We ran binary-encounter-Bethe (BEB) theory on G0W0 levels//ωB97X-D3(BJ) on gaseous Mo(O)HCl (name: chlorohydridooxomolybdenum) (remark: not checked against measurements) and found that its electron-impact ionization rate coefficient (Maxwellian electrons, kT = 2 eV) is 2.2e-16 m³/s, its electron-impact ionization rate coefficient (Maxwellian electrons, kT = 3 eV) is 2e-15 m³/s, its electron-impact ionization rate coefficient (Maxwellian electrons, kT = 5 eV) is 1.4e-14 m³/s and its electron-impact ionization rate coefficient (Maxwellian electrons, kT = 10 eV) is 7.1e-14 m³/s.

When N<sub>2</sub>H<sub>4</sub>* dissociation to 2 NH<sub>2</sub>* on Mo(321) pre-covered with 7.2 Cl atoms/nm² (surface cell area 1.11 nm²) is calculated with harmonic transition-state theory on RPBE//rev-vdW-DF2, the log10 of the forward rate constant in s⁻¹ (200 °C) is 6.8, the log10 of the forward rate constant in s⁻¹ (300 °C) is 8.0, the log10 of the forward rate constant in s⁻¹ (400 °C) is 8.8 and the log10 of the backward rate constant in s⁻¹ (300 °C, per site at unit coverages) is -15.4.

We ran rev-vdW-DF2 on the dissociation of SiCl<sub>3</sub>N(CH<sub>3</sub>)<sub>2</sub>* into SiCl<sub>2</sub>N(CH<sub>3</sub>)<sub>2</sub>* and Cl* on the Si-terminated HfSi(210) surface (lattice parameters b < c < a) (remark: not checked against measurements) and found that its reaction energy (each species adsorbed separately) is -1.99 eV.

When an O vacancy with extra Cl near the As-terminated In<sub>0.5</sub>Ga<sub>0.5</sub>As(001)/Al<sub>2</sub>O<sub>3</sub> interface (1.0 Å deep in a-Al<sub>2</sub>O<sub>3</sub> from interface 1 (top As-terminated (001) surface of In<sub>0.5</sub>Ga<sub>0.5</sub>As)) is calculated with r2SCAN meta-GGA (remark: one site in one model; includes a wider rearrangement of the stack; not checked against measurements), the binding energy (positive if bound) relative to a free Cl atom (charge 0 before and after) is 1.87 eV, the binding energy (positive if bound) relative to a free Cl atom (Fermi level at the VBM of In0.5Ga0.5As) is 2.49 eV, the binding energy (positive if bound) relative to a free Cl atom (Fermi level at mid-gap of In0.5Ga0.5As) is 2.40 eV and the binding energy (positive if bound) relative to a free Cl atom (Fermi level at the CBM of In0.5Ga0.5As) is 2.30 eV.

We ran HISS on a platinum substitutional paired with a nitrogen substitutional in diamond cubic silicon (Fd-3m, cubic) (net spin moment: 0 μB for charge +1, 1 μB for charge 0) (remark: one charge is never the lowest (negative U); such values missed their lab check) and found that its vertical emission energy if radiative (electron capture at charge +1) is 0.61 eV, its vertical photoionization energy (electron release from charge 0) is 0.90 eV, its vertical emission energy if radiative (hole capture at charge 0) is 0.52 eV and its vertical photoionization energy (hole release from charge +1) is 0.81 eV.

We ran r2SCAN+rVV10 + transition-state theory with a kT/h prefactor on near-interface V_S, amorphous HfO<sub>2</sub> on 1L MoS<sub>2</sub> (1.5 Å into the monolayer MoS2 from interface 2, total charge 0, reaction: the S vacancy + H2 → 2 H on its cations) (remark: one path at one site in one model; a lower spin state wasn't relaxed; not checked against measurements) and found that its log10 of the zero-point-corrected forward rate per second (at 125 °C) is 4.6, its log10 of the zero-point-corrected forward rate per second (at 400 °C) is 8.3, its log10 of the zero-point-corrected reverse rate per second (at 125 °C) is 1.3 and its log10 of the zero-point-corrected reverse rate per second (at 400 °C) is 6.3.

We ran r2SCAN meta-GGA on an O atom (bonded to 3 Zn; to 4 Zn without the defect; 2.73 Å from the defect) at interstitial H (charge -1; as H on metal; nearest metals Zn at 1.7 Å, In at 2.0 Å, Zn at 2.7 Å, In at 2.8 Å and Zn at 2.9 Å) in amorphous In-Zn oxide (In:Zn = 1:2) (remark: not checked against measurements; a learned potential made the glass; usually not the lowest form at this charge; includes a lasting rearrangement of the glass; without the cell's charged background, about 0.2 eV higher per unit of positive charge; with the core hole its sign may differ) and found that its initial-state O 1s binding-energy shift (relative to its element's mean in the defect-free film) is -0.51 eV and its initial-state O 1s binding-energy shift (relative to the same atom without the defect) is -0.35 eV.

When lanthanum incorporated on the zirconium sublattice paired with lanthanum incorporated on the zirconium sublattice in ordered Hf<sub>0.5</sub>Zr<sub>0.5</sub>O<sub>2</sub> (Pc, monoclinic) (polar orthorhombic phase, Hf and Zr in alternate (001) planes, charge -1, spin 1/2, about C1 symmetry, nucleus: La with 8 O at 2.23 to 2.97 Å, part of the defect, 5.79 Å from the atom with the most spin) is calculated with HSE06 hybrid DFT (remark: this charge is never the stable one; the isotropic part lacks core polarization), the isotropic ¹³⁹La hyperfine coupling a is -0.44 MHz and the axial ¹³⁹La hyperfine coupling b (A∥ = a + 2b) is 0.11 MHz.

We ran ωB97M-V//r2SCAN+rVV10 on the reaction H2 → H* + H* (dissociative adsorption) on bare AlN(10-10) (0.93 nm² cell) (remark: r2SCAN+rVV10 missed its lab check on barriers) and found that its activation barrier (from the adsorbed state) is 0.12 eV, its transition-state energy (relative to the separated reactants) is -0.15 eV and its reverse barrier is 1.25 eV.

When Se on S's site beside a vacancy of S across the layer in free-standing monolayer 2H-MoS<sub>2</sub> is calculated with HSE06 hybrid DFT (remark: not checked against measurements), the binding energy (positive if they attract) (between neutral defects) is -0.09 eV.

When the second transition state in the aqueous cleavage of the Ga-O bond of Ga(OH)2(H2O)-OIn(OH)2(H2O) (a cluster model of an oxide of In, Ga, Zn or Sn, such as IGZO or ITO) by HF2⁻ (3 further explicit waters, etchant at 1 mol/L, a path on which the metal first binds the new group; at this point: Ga-F forms) is calculated with B3LYP-D4/C-PCM, the magnitude of the imaginary frequency is 65 cm-1.

We ran DD-RSH-CAM on K on In's site in InAl3P4 (P-43m) (an ordered alloy) and found that its distance from the K atom to its nearest neighbour, P (charge -1) is 2.74 Å, its displacement of the K atom from the lattice site (charge -1) is 0.47 Å, its distance from the K atom to its nearest neighbour, P (charge -2) is 2.79 Å and its displacement of the K atom from the lattice site (charge -2) is 0.08 Å.